| Crystal | System | Functional | 0 K thermochemical threshold energy [eV] |
|---|---|---|---|
| the gas-phase dissociative ionization e⁻ + nPrOH → CH3CH2CHOH + H⁺ + 2 e⁻ | parent molecule: 1-propanol | PBE0-D3(BJ)//ωB97X-D3(BJ) | 17.47 |